## CuTi4S8 [No. 166]
r²SCAN results
plasma frequency: 2.06 eV
rms Fermi velocity: 2.50 ×10⁵ m/s
resistivity times mean free path: 30.2 ×10⁻¹⁶ Ω m²
lowest plasma frequency: 0.81 eV
highest plasma frequency: 2.46 eV
resistivity times mean free path along best axis: 21.5 ×10⁻¹⁶ Ω m²

## Sc4Pt7Si2 [No. 55]
r²SCAN results
plasma frequency: 3.03 eV
rms Fermi velocity: 3.83 ×10⁵ m/s
resistivity times mean free path: 22.0 ×10⁻¹⁶ Ω m²
lowest plasma frequency: 1.42 eV
highest plasma frequency: 4.61 eV
resistivity times mean free path along best axis: 9.92 ×10⁻¹⁶ Ω m²

## TiRhIr [No. 194]
r²SCAN results
plasma frequency: 4.19 eV
rms Fermi velocity: 4.58 ×10⁵ m/s
resistivity times mean free path: 14.5 ×10⁻¹⁶ Ω m²
lowest plasma frequency: 3.53 eV
highest plasma frequency: 5.27 eV
resistivity times mean free path along best axis: 10.2 ×10⁻¹⁶ Ω m²

## CrTeS [No. 156]
r2SCAN+rVV10 results
plasma frequency: 3.92 eV
rms Fermi velocity: 5.99 ×10⁵ m/s
resistivity times mean free path: 20.5 ×10⁻¹⁶ Ω m²
lowest plasma frequency: 1.46 eV
highest plasma frequency: 4.69 eV
resistivity times mean free path along best axis: 14.5 ×10⁻¹⁶ Ω m²